LaInO3 (P63/mmc) was studied in HSE06, where its formation energy per atom equals -2.59 eV/atom.